ωB97M-V/C-PCM//B3LYP-D4 predicts that Si-H cleavage by OH⁻(aq) in SiH(SiH3)2-H (cluster model for Si) (4 additional explicit water molecules, 1 M etchant, associative mechanism) (remark: this method missed its lab check) has a Gibbs energy of the reactant complex relative to the separated reactants (25 °C) of 37.4 kJ/mol, a Gibbs energy of the first transition state relative to the separated reactants (Si-O forms, 25 °C) of 41.9 kJ/mol, a Gibbs energy of the first intermediate relative to the separated reactants (adduct, 25 °C) of 35.1 kJ/mol, a Gibbs energy of the second transition state relative to the separated reactants (Si-H breaks, 25 °C) of 69.0 kJ/mol, a Gibbs energy of the second intermediate relative to the separated reactants (with the bond broken and a new group on the center, 25 °C) of 58.4 kJ/mol and a Gibbs energy of the product complex relative to the separated reactants (25 °C) of -56.9 kJ/mol.
PBE0-D3(BJ)/SMD//B3LYP-D4 gives aqueous-phase Si–N bond breaking by HF in silicon nitride modeled by the Si(NH2)3-NH2 cluster (3 additional explicit water molecules, 1 M etchant, associative mechanism) (remark: this method missed its lab check) a Gibbs energy of the reactant complex relative to the separated reactants (25 °C) of -10.2 kJ/mol, a Gibbs energy of the first transition state relative to the separated reactants (Si-F forms, 25 °C) of 9.3 kJ/mol, a Gibbs energy of the intermediate relative to the separated reactants (adduct, 25 °C) of -52.0 kJ/mol, a Gibbs energy of the second transition state relative to the separated reactants (Si-N breaks, 25 °C) of -31.0 kJ/mol and a Gibbs energy of the product complex relative to the separated reactants (25 °C) of -95.0 kJ/mol.